compound & space group & theory & result \\
\hline
hexagonal Zr₃Si₃N₈ & P6̄ & MACE-MPA-0 (machine-learned potential) & modulus of rigidity (Hill average) 13.84 GPa; E_VRH 39.71 GPa; elastic stiffness c11 107.1 GPa; elastic stiffness c12 101.0 GPa; elastic stiffness c13 72.09 GPa; elastic stiffness c33 221.5 GPa \\
trigonal CdHgTe₂ & P3m1 & Stillinger-Weber (force field) & modulus of rigidity (Hill average) 17.09 GPa; E_VRH 45.20 GPa; elastic stiffness c11 66.61 GPa; elastic stiffness c12 31.94 GPa; elastic stiffness c13 28.80 GPa; elastic stiffness c33 69.58 GPa \\
pirquitasite (silver zinc tin sulfide) & I4̄ & SevenNet-0 (machine-learned potential) & modulus of rigidity (Hill average) 13.82 GPa; E_VRH 38.02 GPa; E − E(Pmn21) -2.61 meV per atom; Poisson's ratio (Hill) 0.375; longitudinal acoustic velocity (polycrystalline average) 3.872 km/s; transverse wave speed c_T in a polycrystalline solid 1.730 km/s \\
monoclinic Ru₂GeSi & P2₁ & SevenNet-l3i5 (machine-learned potential) & modulus of rigidity (Hill average) 49.26 GPa; E_VRH 132.6 GPa; Poisson's ratio (Hill) 0.346; longitudinal acoustic velocity (polycrystalline average) 4.841 km/s; transverse wave speed c_T in a polycrystalline solid 2.347 km/s; Debye characteristic temperature from elastic data 325.3 K \\